amorphous InGaZnO4, Ga atom (bonded to 4 O; 2.98 Å from the defect) at interstitial H (charge -1; as H on metal; nearest metals Zn at 1.7 Å, Ga at 1.8 Å, Zn at 2.7 Å, Ga at 2.9 Å and Zn at 3.0 Å) by r2SCAN meta-GGA (remark: not checked against measurements; a learned potential made the glass; usually not the lowest form at this charge; without the cell's charged background, about 0.2 eV higher per unit of positive charge; with the core hole its sign may differ) -> initial-state Ga 1s binding-energy shift (relative to its element's mean in the defect-free film) -0.06 eV, initial-state Ga 1s binding-energy shift (relative to the same atom without the defect) 0.05 eV